{"formula": "Ga2AlN3", "sg": "Cm", "case": "+4.5% biaxial strain in the (100) plane", "xc": "PBEsol", "volume [Å³/atom]": 11.7}
{"formula": "SnGe7", "sg": "Pmm2", "case": "-1.6% biaxial strain in the (001) plane", "xc": "PBE", "distance from Sn to its farthest first-shell neighbor [Å]": 2.765, "out-of-plane strain normal to (001) [%]": 0.891}
{"formula": "MgS", "sg": "P63mc", "case": "+2.4% biaxial strain in the (0001) plane, other dimensions held", "xc": "HSE06@PBE", "calculated band gap Eg [eV]": 4.29}
{"formula": "ordered AlAs0.5P0.5", "sg": "P3m1", "case": "+3% biaxial strain in the (10-10) plane", "xc": "HSE06@PBE", "calculated band gap Eg [eV]": 1.98}
{"formula": "YSc2In2N5", "sg": "R3m", "xc": "PBE", "electron band mass [mₑ]": 0.36}
{"formula": "CuIn", "sg": "Pm-3m", "xc": "SCAN", "formation energy per atom [eV per atom]": 0.15}
{"formula": "NbWO5", "sg": "I4mm", "case": "at 2 GPa", "xc": "PBE", "volume [Å³/atom]": 18.4}
{"formula": "NaLiFe2F6", "sg": "Amm2", "xc": "PBEsol", "volume [Å³/atom]": 10.7}